When a (110) film of PdCd (about 11 Å thick) is calculated with DFT (LDA), the density of states within about 0.2 eV of the Fermi level is 0.422 states/eV per atom.
When the (10-11) face of Co3Fe2 (R-3m) (film thickness 4.2 Å) is calculated with BEEF-vdW (remark: not the ground state), the density of states within about 0.2 eV of the Fermi level is 1.005 states/eV per atom, the spin polarisation near the Fermi level is -70.29 % and the largest spin moment on one atom is 2.778 μB.
When the (110) surface of Ta2WMn (P4/mmm) (8.8 Å film) is calculated with DFT-r2SCAN (remark: doubtful: a missing or small moment may come from starting with too little spin, or none), the density of states within about 0.2 eV of the Fermi level is 0.807 states/eV per atom.
We ran DFT-HSE06 on a (101)-oriented film of AgTiZr (thickness ≈ 10 Å, Au substituted for the outermost Ag) and found that its density of states within about 0.2 eV of the Fermi level is 0.531 states/eV per atom, its spin polarisation near the Fermi level is 5.89 % and its largest spin moment on one atom is 1.115 μB.
When the (100) face of IrThSi3 (I4mm) (film thickness 4.2 Å) is calculated with DFT-PBEsol, the density of states within about 0.2 eV of the Fermi level is 0.487 states/eV per atom.
We ran HISS on the (110) face of Mo2WTa3 (P4/mmm) (film thickness 9.0 Å) and found that its density of states within about 0.2 eV of the Fermi level is 0.609 states/eV per atom.
When the (100) face of Cu2Pd6Ge (C2/m) (film thickness 8.0 Å) is calculated with DFT-HSE06 (remark: doubtful), the density of states within about 0.2 eV of the Fermi level is 0.287 states/eV per atom.
When the (110) surface of Sc5Pt4Sn (P4/mmm) (9.2 Å film) is calculated with DFT-PBEsol, the density of states within about 0.2 eV of the Fermi level is 0.491 states/eV per atom.
We ran DFT-HSE06 on the (010) face of IrBa2O3 (Immm) (film thickness 6.0 Å) and found that its density of states within about 0.2 eV of the Fermi level is 0.384 states/eV per atom.
When the (001) surface of Sr2Au (Pnnm) (11.2 Å film) is calculated with MS-PBEl, the density of states within about 0.2 eV of the Fermi level is 0.611 states/eV per atom.
When a (100)-oriented film of Zn2AgPt2 (ca. 7 Å thick, in the ordered crystal's own setting, outermost Pt sites occupied by Ni) is calculated with DFT (LDA), the density of states within about 0.2 eV of the Fermi level is 0.432 states/eV per atom.
When Hf2O (Pnnm) is calculated with WC, the density of states within about 0.2 eV of the Fermi level is 0.313 states/eV per atom.